Compound, Space group, Functional, Result
C₁₆H₂₀O₃S, Cc, r2SCAN+rVV10, average QTAIM atomic volume of C 9.9 Å^3; average QTAIM atomic volume of H 6.6 Å^3; average QTAIM atomic volume of O 18.0 Å^3; average QTAIM atomic volume of S 7.0 Å^3
C₁₂H₈Ag₂FeN₈, C2/c, r2SCAN+rVV10, average QTAIM atomic volume of Ag 21.3 Å^3; average QTAIM atomic volume of Fe 7.7 Å^3; average QTAIM atomic volume of C 10.7 Å^3; average QTAIM atomic volume of N 14.9 Å^3; average QTAIM atomic volume of H 6.1 Å^3
C11H10MoNO4Pt, P-1, r2SCAN+rVV10, average QTAIM atomic volume of N 10.8 Å^3; average QTAIM atomic volume of H 6.2 Å^3; average QTAIM atomic volume of Mo 12.9 Å^3; average QTAIM atomic volume of Pt 24.1 Å^3; average QTAIM atomic volume of C 9.6 Å^3; average QTAIM atomic volume of O 18.5 Å^3
cesium rubidium indium iodide CsRbIn₂I₈, R3̄, r2SCAN+rVV10, average QTAIM atomic volume of Cs 44.5 Å^3; average QTAIM atomic volume of Rb 31.4 Å^3; average QTAIM atomic volume of In 21.7 Å^3; average QTAIM atomic volume of I 56.2 Å^3
TlBSe₃, Cc, r2SCAN, average QTAIM atomic volume of Tl 31.8 Å^3; average QTAIM atomic volume of B 6.5 Å^3; average QTAIM atomic volume of Se 29.1 Å^3
sodium nickel aluminum fluoride NaNiAlF₆, P4₂nm, r2SCAN+U, average QTAIM atomic volume of Na 7.2 Å^3; average QTAIM atomic volume of Ni 9.1 Å^3; average QTAIM atomic volume of Al 3.1 Å^3; average QTAIM atomic volume of F 13.5 Å^3
thulium rhodium boride TmRh₃B₂, P6/mmm, r2SCAN, average QTAIM atomic volume of Tm 14.2 Å^3; average QTAIM atomic volume of Rh 15.9 Å^3; average QTAIM atomic volume of B 7.8 Å^3
barium zirconium sulfide BaZr₂S₄, Cmcm, r2SCAN, average QTAIM atomic volume of Ba 24.4 Å^3; average QTAIM atomic volume of Zr 13.9 Å^3; average QTAIM atomic volume of S 26.6 Å^3